## trigonal RbNa5As2 (space group P-3m1)
DFT-HSE06 results
calculated E_g (direct): 0.31 eV